SCAN+rVV10 run on tetragonal FePt5 (No. 123), (110) surface, 7.7 Å thick finished: WF = 5.56 eV
mBEEF run on tetragonal WMoCr (No. 129), (100) surface, 4.6 Å thick finished: WF = 3.93 eV
r2SCAN meta-GGA run on tetragonal Co3Pt (No. 139), (100) surface, 3.6 Å thick finished: WF = 4.71 eV
SOGGA run on tetragonal Y4Ag (No. 139), (101) surface, 6.9 Å thick finished: WF = 2.87 eV
r2SCAN+SOC run on tetragonal MgLaRhSi2 (No. 119), (100) surface, 6.2 Å thick finished: WF = 3.71 eV
r2SCAN+SOC run on ScHfRhZn (P4mm), (110) surface, 9.1 Å film finished: WF = 3.96 eV
DFT (PBEsol) run on HfNb2Sb (Cmcm), (001) surface, 3.6 Å film finished: WF = 3.73 eV
HSE06 hybrid DFT run on tetragonal Sc3Zn2Ga (No. 123), (110) surface, 9.3 Å thick finished: WF = 4.01 eV